Calculated properties

Formula  Space group  Method  Result
orthorhombic Zr₃NiIr₂Ga₂Al  Amm2  r²SCAN  states at Fermi level with spin-orbit coupling 0.42 per eV per atom
trigonal Sr₃Mn₂ZrO₉  P3̄m1  r2SCAN+U  distance to the next valence band of its spin 0.01 eV
orthorhombic Sc₅Fe₂Te₂  Cmcm  r²SCAN  states at the Fermi level 0.43 per eV per atom
Fr2U3S6  C2/m  r2SCAN+rVV10  magnetic moment 0.7 μB/atom
C16H22N2O20P4Zn3  P-1  r2SCAN+rVV10  electron effective mass 22.00 m_e
Sr2Pt  P-62m  r²SCAN  mean Bader charge (Sr) 1.19 e; mean Bader charge (Pt) -2.38 e
Mg5Ag3In  P63/mcm  r²SCAN  mean Bader charge (Mg) 1.49 e; mean Bader charge (Ag) -2.30 e; mean Bader charge (In) -0.53 e
Hf2Ni3CuIn2  P3m1  r²SCAN  states at Fermi level with spin-orbit coupling 0.42 per eV per atom
tetragonal Ca₂ZrF₈  I4̄2m  r²SCAN  shear modulus 30.7 GPa; Young's modulus 82.8 GPa; Poisson ratio 0.35; density 3.54 g/cm³; hydrostatic bulk modulus 90.4 GPa; universal anisotropy index 0.83
orthorhombic manganese selenite (MnSeO₃)  Pnma  r2SCAN+U  field gradient Vzz (Mn) -2.68 ×10²¹ V/m²; field gradient's asymmetry (Mn) 0.58; quadrupole coupling size (Mn) 21.4 MHz; highest NQR line (Mn) 6.06 MHz; field gradient Vzz (Se) -36.2 ×10²¹ V/m²; field gradient's asymmetry (Se) 0.08
hexagonal LaPd₂  P6/mmm  r²SCAN  mean Bader basin volume (La) 21.6 Å³; mean Bader basin volume (Pd) 23.0 Å³
rhombohedral Ca₂CdUS₆  R3  r2SCAN+rVV10  nearest neighbours (U–S) 2.54 Å; nearest neighbours (Cd–S) 2.62 Å; nearest neighbours (Ca–S) 2.78 Å
cubic holmium monosulfide (HoS)  Fm3̄m  r²SCAN  plasma frequency 7.22 eV; rms Fermi velocity 9.82 ×10⁵ m/s; resistivity times mean free path 9.75 ×10⁻¹⁶ Ω m²
orthorhombic Na₃(CO₃)₂  Pnnm  r²SCAN  plasma frequency 1.03 eV; rms Fermi velocity 1.01 ×10⁵ m/s; resistivity times mean free path 49.3 ×10⁻¹⁶ Ω m²; lowest plasma frequency 0.18 eV; highest plasma frequency 1.48 eV; resistivity times mean free path along best axis 24.8 ×10⁻¹⁶ Ω m²
tetragonal LaPtAlN  P4/nmm  r²SCAN  nearest neighbours (Al–N) 1.86 Å; nearest neighbours (La–N) 2.37 Å; nearest neighbours (Pt–Al) 2.46 Å
cubic ScCoPdSn  F4̄3m  r²SCAN  electrons per atom (filled shells, Sn 5s) 1.4; band centre from the Fermi level (filled shells, Sn 5s) -8.52 eV; electrons per atom (filled shells, Sn 5p) 3.2; band centre from the Fermi level (filled shells, Sn 5p) -3.63 eV